DFT results

## otherwise H-saturated Si(110), reaction GeH4(g) → GeH3* + H* (dissociative adsorption) at two top atoms that surface each other across a trough (bare Si and bare Si), 1.25 nm² simulation cell
transition-state theory on r²SCAN+rVV10 results
remark: this method missed its lab check on barriers; a barrierless path may exist; the saddle may be that of another motion
log10 of the rate in s⁻¹ per unoccupied site for gas-phase reactant at 1 Torr crossing the barrier at 400 °C: 2.7
log10 of the rate in s⁻¹ per unoccupied site for gas-phase reactant at 1 Torr crossing the barrier at 600 °C: 2.8
log10 of the rate in s⁻¹ per unoccupied site for gas-phase reactant at 1 Torr crossing the barrier at 800 °C: 2.8
log10 of the rate in s⁻¹ per unoccupied site for gas-phase reactant at 1 Torr crossing the barrier at 1000 °C: 2.9